Calculated properties

According to ωB97X-D3(BJ), gaseous SnClBr3⁺ (doublet, cation of: tribromochlorotin) has a maximum bond angle θ(Br-Sn-Cl) of 120 °.